Calculated properties

a learned potential, on a structure that the potential relaxed and DFT didn't gives PdLaGe<sub>3</sub> (#223) a volume by a learned potential, on a structure that it relaxed and DFT didn't of 19.75 Å³ per atom, a formation energy by a learned potential, on a structure that it relaxed and DFT didn't of -0.563 eV per atom and an energy above rivals by a learned potential, on a structure that it relaxed and DFT didn't of 163 meV per atom.

r²SCAN predicts that Al<sub>3</sub>CoO<sub>6</sub> (001) (#3) (spin-paired calculation) has a surface energy of 2.78 J/m².

r²SCAN gives Al<sub>6</sub>Be<sub>4</sub>O<sub>12</sub>S (#217) a shear modulus of 63 GPa and a Young's modulus of 163 GPa.

r²SCAN gives Co<sub>4</sub>Zr<sub>3</sub>Ge<sub>2</sub>Si<sub>2</sub> (#71) a largest atomic moment of 1.07 μB, a magnetisation of 0.00 T, a size of the spin polarisation at Fermi level of 0.00 % and a lead of parallel spins over the best other order of -21 meV per magnetic atom.

r²SCAN gives Cd4TaNb3O14 (R-3m) a density of 6.71 g/cm³, an energy above competing phases of 10 meV/atom and a cohesive energy of 5.63 eV/atom.

r²SCAN predicts that TiAl<sub>13</sub>O<sub>7</sub>N<sub>9</sub> (#6) has a density of 3.41 g/cm³, an energy above competing phases of 91 meV/atom and a cohesive energy of 6.01 eV/atom.

r²SCAN predicts that Bi<sub>8</sub>Ba<sub>8</sub>AtCl<sub>39</sub> (#3) (remark: or more) has an electron mass in the heaviest direction of 50 mₑ.

a search for surface states (r2SCAN+rVV10) predicts that Be<sub>3</sub>MgTe<sub>4</sub> (#186) (remark: may differ on a face or cut of like energy) has a computed semilocal surface band gap of 2.40 eV.

the study of adsorption in HSE06 (starting from r2SCAN's structures) predicts that HfCa<sub>2</sub>P<sub>2</sub>Se (01-12) (#164) (slab: large) has an adsorption energy of CO by HSE06 of -0.68 eV.

r²SCAN gives IrPrGe (#129) a formation energy of -0.86 eV per atom.

r²SCAN gives Fe<sub>4</sub>MnNSe<sub>4</sub> (#13) a volume of 22.1 Å³ per atom.

r2SCAN+rVV10 predicts that Ni<sub>3</sub>Th (#166) has a density of 11.57 g/cm³, an energy above competing phases of 5 meV/atom, a cohesive energy of 5.65 eV/atom and a states at Fermi level of 0.53 per eV per atom.

LDA gives Hf<sub>7</sub>CaC<sub>4</sub>N<sub>4</sub> (#160) a formation energy of -1.48 eV per atom.

r2SCAN+rVV10 gives Mg<sub>2</sub>SbI (#122) a magnetic moment of 0.00 μB per atom.

a learned potential, on slabs that it relaxed and DFT didn't gives ZrMg (#129) (face: (0 0 1)) a mean surface energy of the equilibrium shape, from slabs that a learned potential relaxed and DFT didn't of 1.17 J/m², a share of the equilibrium shape on its main form of face, from slabs that a learned potential relaxed and DFT didn't of 34 %, a flatness of the equilibrium shape, from slabs that a learned potential relaxed and DFT didn't of 1.52, an elongation of the equilibrium shape, from slabs that a learned potential relaxed and DFT didn't of 1, a sphericity of the equilibrium shape, from slabs that a learned potential relaxed and DFT didn't of 0.91 and a share of the equilibrium shape on {001}, from slabs that a learned potential relaxed and DFT didn't of 34 %.

r²SCAN gives TaLa<sub>2</sub>SrS<sub>6</sub>Cl (#4) a density of 4.52 g/cm³, an energy above competing phases of 41 meV/atom and a cohesive energy of 5.40 eV/atom.